First-principles data

crystal, system, functional, remark, ¹⁷O NMR quadrupolar coupling parameter C_Q [MHz]
low-density amorphous InGaZnO4 (4.75 g/cm³), "O atom (bonded to 1 In and 2 Zn; 3.92 Å from the defect) at an O vacancy (charge 0; the missing O was bonded to 2 In and 1 Zn; nearest metals Zn at 1.6 Å, In at 1.9 Å, In at 2.5 Å, Ga at 3.0 Å and Ga at 3.5 Å)", LAK on r2SCAN geometries, such values missed their lab check; a learned potential made the glass, 4.92